a free-standing (111) film of 5 cation layers cut from rhombohedral (R3) HfO2, indexed on a 5.1 × 5.1 × 5.1 Å cell, at -1.5% biaxial strain, bare, faces named by its polarization as cut / one-shot HSE06 on r2SCAN+rVV10 orbitals and geometries (remark: not checked against measurements) / energy of the equally strained crystal that it was cut from relative to the bulk monoclinic (P21/c) phase without strain 233.9 meV per cation
freestanding (101)-oriented tetragonal Hf0.5Zr0.5O2 (P42/nmc) thin film with a thickness of 5 cation layers, clean film at a biaxial strain of +3%, Hf planes alternating with Zr planes, indexed to a 3.6 × 3.6 × 5.2 Å bulk cell / r2SCAN+rVV10 (remark: not checked against measurements) / energy of the equally strained crystal that it was cut from relative to the bulk monoclinic (P21/c) phase without strain 135.1 meV per cation
freestanding (111)-oriented film of cubic ZrO2 (P-43m, 5 cation layers thick), at -6% biaxial strain, bare, held to its symmetry / r2SCAN+rVV10 (remark: not checked against measurements) / energy of the equally strained crystal that it was cut from relative to the bulk monoclinic (P21/c) phase without strain 269.9 meV per cation